1. NbAu2Ag (Cm), neutral Au interstitial, 36-atom cell, from the pure elements: PET-MAD-S 1.6 (machine-learned potential) formation energy 2.47 eV
2. Mg$_4$Y$_5$Ag (P4/mmm), neutral V$_{\mathrm{Mg}}$ defect (8-fold site), 40-atom simulation cell, with respect to the elemental phases: HSE06 hybrid DFT (remark: doubtful: it includes the strain energy of another functional's geometry) formation energy 1.79 eV
3. CaMg$_8$Rh$_4$ (C2/m), neutral V$_{\mathrm{Mg}}$ defect (next to 1 Ca, 5 Mg and 4 Rh), 26-atom simulation cell, with respect to the elemental phases: PET-OMAD-S (machine-learned potential) formation energy 0.86 eV
4. Ta$_2$Pd$_9$Au (P4/mmm), neutral Au$_{\mathrm{Ta}}$ defect, 24-atom simulation cell, with respect to the elemental phases: PET-MAD-S 1.6 (machine-learned potential) formation energy 1.12 eV
5. TiNbZnSn (Pmmm), neutral Sn$_{\mathrm{Ti}}$ defect, 32-atom simulation cell, with respect to the elemental phases: HSE06 hybrid DFT (remark: doubtful: it includes the strain energy of another functional's geometry) formation energy 1.76 eV
6. Ta$_3$Mo$_2$Cr$_3$N$_4$ (P4mm), neutral Mo$_{\mathrm{Cr}}$ defect (14-fold site), 48-atom simulation cell, with respect to the elemental phases: PET-OMat-S (machine-learned potential) formation energy 0.21 eV
7. HfPtSe$_2$Te$_2$, neutral V$_{\mathrm{Hf}}$ defect in a sheet, 36-atom simulation cell, with respect to the elemental phases: GAM (remark: doubtful: it includes the strain energy of another functional's geometry) formation energy 3.00 eV
8. Cd$_2$SnGeAs$_4$ (I$\bar{4}$), neutral V$_{\mathrm{Cd}}$ defect (site 1 of 2), 32-atom simulation cell, with respect to the elemental phases: r2SCAN+D3(BJ) (remark: doubtful: it includes the strain energy of another functional's geometry) formation energy 2.45 eV
9. Nb$_{12}$PtSn$_3$ (Pmmm), neutral V$_{\mathrm{Sn}}$ defect (site 1 of 2), 32-atom simulation cell, with respect to the elemental phases: r2SCAN+SOC formation energy 4.68 eV
10. IrCu$_2$Al$_9$ (P4/mmm), neutral V$_{\mathrm{Ir}}$ defect, 48-atom simulation cell, with respect to the elemental phases: HSE06 hybrid DFT (remark: doubtful: it includes the strain energy of another functional's geometry) formation energy 2.77 eV
11. In$_3$AlSb$_4$ (P3m1), neutral V$_{\mathrm{Sb}}$ defect (site 4 of 4), 32-atom simulation cell, with respect to the elemental phases: TPSS (remark: doubtful: it includes the strain energy of another functional's geometry) formation energy 2.14 eV
12. In$_4$PAsSb$_2$ (I$\bar{4}$2m), neutral As$_{\mathrm{Sb}}$ defect, 32-atom simulation cell, with respect to the elemental phases: r2SCAN meta-GGA formation energy -0.37 eV